| formula | symmetry | system | functional | remark | surface binding energy per adsorbed N atom with respect to ½ N2 (negative if favourable, not ZPE-corrected) [eV] |
|---|---|---|---|---|---|
| MoSi2 (molybdenum disilicide) | I4/mmm, #139 | free-standing 0.59 nm thick (101) film, 6-atomic-layer slab, Si-terminated on both sides, unrelaxed spacing of 0.99 Å to the subsurface Mo layer, ordered N adlayer of 7.4 atoms/nm² on the top surface | RPBE on rescaled r2SCAN geometries | not checked against measurements; partly reconstructed from the ideal cut | -0.24 |